cubic ZrCo5 (space group F-43m, #216) was studied in r²SCAN, where its elastic stiffness constant C44 equals 92.20 GPa, its largest single-site spin moment (m_max) equals 1.884 μ_B, its orbital moment of the most magnetic element equals 0.085 μ_B, its Hill-averaged Poisson ratio equals 0.349, its longitudinal sound speed in the polycrystalline material equals 5.507 km s⁻¹ and its shear sound speed (polycrystalline) equals 2.655 km s⁻¹.
trigonal Hg2Zn6S7Se (space group P3m1, #156) was studied in Stillinger-Weber (force field), where its elastic stiffness constant C44 equals 22.39 GPa, its Hill-averaged Poisson ratio equals 0.354, its longitudinal sound speed in the polycrystalline material equals 4.744 km s⁻¹, its shear sound speed (polycrystalline) equals 2.255 km s⁻¹ and its Debye temperature from elastic constants equals 271.9 K.